Formula  Symmetry  Case  Theory  Mean distance from Li to 4 Si neighbours (for the defect's Li, 64-site cell, one k-point) [Å]
diamond cubic Si  Fd-3m  Sn on Si's site next to interstitial Li, charge +1, C2v symmetry  RPBE at r2SCAN's lattice  2.461